Computed values

uncovered Ru(0001) compared with a SiOCH surrogate, methylated amorphous SiO₂ carrying 2.8 Si-bound CH₃ and 1.4 OH per nm², initial uptake of bis(ethylcyclopentadienyl)ruthenium after the inhibitor trimethylamine (100 Pa; a full layer wherever it stays), precursor pressure of 10 Pa
functional: transition-state theory on optB88-vdW//r2SCAN+rVV10 (no better than guessing on published processes)
remark: r2SCAN+rVV10 missed its lab check on sticking probabilities; first steps on ideal surfaces, not a film's selectivity; one patch of a glass that a learned potential made; the slab may have a lower form; this approach missed its lab check on selectivity; uptake on Ru(0001) is rough; uptake on SiOCH may be too high
log10 of the ratio of the uptake rate on Ru(0001) to that on SiOCH at 250 °C: 7.2
log10 of the ratio of the uptake rate on Ru(0001) to that on SiOCH at 350 °C: 5.2